## Ba2 In3 Mg1 (Cm), external pressure of 1 GPa
DFT-r2SCAN results
wavenumber of the lowest-lying optical phonon at the Brillouin zone centre (negative if imaginary): 58.94 cm⁻¹

## Ga1 Sr1 Zn3 (I4mm)
DFT-r2SCAN results
out-of-plane (c-axis) ρλ product: 13.01 10⁻¹⁶ Ω m²

## Cl1 Li4 N1 (R-3m), (0001)-plane biaxial strain: -0.5%
DFT (LDA) results
electron effective mass m*: 0.41 m_0

## BaLaS2F (P4/nmm), +0.5% biaxial strain in the (100) plane
PET-OMat-S (machine-learned potential) results
cell volume per atom: 26.7 A^3/atom